[PBEsol on HSE06 geometries] alpha-gallium mononitride, N-on-Ga antisite defect, charge -2, spin 1, about C1 symmetry, nucleus: Ga with 4 N at 1.91 to 1.93 Å, 2.69 Å from the atom with the most spin (remark: the state is in doubt; the ground state is unsure; the isotropic part lacks core polarization): isotropic ⁶⁹Ga hyperfine coupling a = 168 MHz, axial ⁶⁹Ga hyperfine coupling b (A∥ = a + 2b) = 12.2 MHz
[r²SCAN on HSE06 geometries] monoclinic gallium sesquioxide, Ga-site Re, charge +2, spin 1, on the Ga site with 6 O at a mean 2.00 Å, about C1 symmetry, nucleus: Ga with 4 O at 1.81 to 1.92 Å, 3.41 Å from the atom with the most spin (remark: the isotropic part lacks core polarization; in a test radical the isotropic part was over 25% off the all-electron value): isotropic ⁶⁹Ga hyperfine coupling a = 38.9 MHz, axial ⁶⁹Ga hyperfine coupling b (A∥ = a + 2b) = 2.26 MHz
[HSE] zinc blende gallium monoarsenide (F-43m), Ga-site Co, charge -1, spin 3/2, about Td symmetry, nucleus: Ga with 4 As at 2.45 to 2.46 Å, 6.92 Å from the atom with the most spin, mean of 12 alike (remark: the isotropic part lacks core polarization): isotropic ⁶⁹Ga hyperfine coupling a = 0.98 MHz, axial ⁶⁹Ga hyperfine coupling b (A∥ = a + 2b) = 0.07 MHz